With r2SCAN, we obtain for Pd2CoGa [I4/mmm] a ΔEf of -0.3 eV atom⁻¹.